Calculated properties

## tetragonal As6 Ga1 In5 in P-4m2
DFT (r2SCAN) results
softest optical mode frequency at q = 0 (negative if unstable): 40.52 cm^-1

## Sn3Ge in P-4m2, -2.4% biaxial strain in the (001) plane
DFT (r2SCAN) results
softest optical mode frequency at q = 0 (negative if unstable): 44.61 cm^-1

## rhombohedral Al4 As2 N1 P1 in R3m
GFN1-xTB (tight binding) results
softest optical mode frequency at q = 0 (negative if unstable): 30.79 cm^-1

## tetragonal Fe2 Pd1 Ti1 in P4mm
MACE-MPA-0 (machine-learned potential) results
softest optical mode frequency at q = 0 (negative if unstable): 130.5 cm^-1

## Ga3SbN4 in Cm
GFN1-xTB (tight binding) results
softest optical mode frequency at q = 0 (negative if unstable): 46.77 cm^-1

## tetragonal Br1 Cl1 Zr1 in P4/nmm, at the lattice parameters of TiBrCl
DFT (PBE) results
softest optical mode frequency at q = 0 (negative if unstable): -120.7 cm^-1

## monoclinic Hg2 S1 Se3 Zn2 in Pm
Stillinger-Weber (force field) results
softest optical mode frequency at q = 0 (negative if unstable): 55.24 cm^-1

## orthorhombic Ge1 O8 Si1 Sn2 in Cmm2, biaxially strained by +3% in the (010) plane
MACE-MPA-0 (machine-learned potential) results
softest optical mode frequency at q = 0 (negative if unstable): 83.62 cm^-1